crystal  symmetry  case  method  result
Sc2SbTe  R3m  -  rSCAN  mean atomic volume 25.8 A^3/atom
AlB3P2Sb2  Cmm2  external pressure of 6 GPa  r2SCAN  lowest optical-branch frequency at the BZ center (negative for an imaginary mode) 106.2 cm⁻¹